Calculated properties

- stannite Cu₂HgGeTe₄(100) surface (space group I4̄2m), film thickness 9.2 Å: HSE06 electron affinity 4.71 eV
- RbCrSe₂(112̄0) surface (space group R3m), film thickness 5.7 Å: r2SCAN (remark: doubtful: the cell's symmetry or starting geometry may have kept it from a lower structure) electron affinity 3.10 eV